First-principles data

Compound; Space group; System; Theory; Result; expt.
Ba3Lu3H2O6F; #5; -; r²SCAN; total magnetic moment per atom 0.00 μB per atom; -
WO3; #62; -; HSE06; "calculated lowest direct bandgap 3.70 eV; crystallographic density Dx 6.62 g/cm^3; formation energy ΔEcp relative to the most competing phases 81 meV atom⁻¹"; WO3 (P21/c): smallest direct gap = 3.5 eV (direct optical gap, photoelectrochemical), density = 7.16 g/cm³ (crystalline, approximate)
Ca2InGaO5; #46; -; HSE06; calculated band gap 3.11 eV; -
Ni24Ru3OsZn4; Cmmm; -; r²SCAN; "modulus of rigidity 104 GPa; elastic modulus (E) 271 GPa"; -
HfMnIr2; #225; double counting: fixed, kelvin: 600; r²SCAN+DMFT at 600 K with a fixed double counting, paramagnetic; "band gap of the paramagnetic state from DMFT 0.0 eV; largest dynamically screened local magnetic moment along a single axis in the paramagnetic phase (DMFT) 3.98 Bohr magnetons; maximum instantaneous local moment along a single axis (DMFT) 4.08 Bohr magnetons"; -
Ac4Ti3O12; #139; -; HSE06; "calculated lowest direct bandgap 2.58 eV; calculated Eg^SOC 2.34 eV"; -
ScMgSbTe; #123; -; r²SCAN; total magnetic moment per atom 0.00 μB per atom; -
NaMoO3(110); #62; -; r²SCAN; vacuum work function 4.04 eV; -